First-principles data

- Al₃PdZr₃Ge₂ (P-62m, #189): PET-OMat-S (machine-learned potential) frequency of the lowest Γ-point optical mode (negative values denote imaginary frequencies) 78.31 cm⁻¹